Simulation summary

[TASK] V_O near the a-HfO₂/a-In₂O₃ interface, distance to interface 2 = 1.7 Å, in a-HfO₂, nearest neighbors 3 × Hf, 1 × In (remark: one site in one model; shallow levels aren't counted; a nearby site is lower; a lower state of another sort isn't counted; a lower structure may be missing): thermodynamically stable charge state for all Fermi levels in the gap of amorphous In₂O₃ = 2 e